First-principles data

At the LDA level, perovskite CaTiO3 with 6 Ca replaced by Y and 6 Ti by Al in a supercell of 8 formula units (one SQS supercell, lattice and ions fully relaxed) (remark: not checked against measurements; the perovskite cell's tilts and polarity may come from its cation order) shows an energy relative to 0.25 perovskite CaTiO3 + 0.75 perovskite YAlO3 of 49.1 meV per formula unit.